Computed values

| Crystal | Symmetry | Method | Energy per atom referenced to the P6/mmm structure [meV atom⁻¹] |
|---|---|---|---|
| intermetallic VSn | R$\bar{3}$m, No. 166 | RPA@r2SCAN | 341.8 |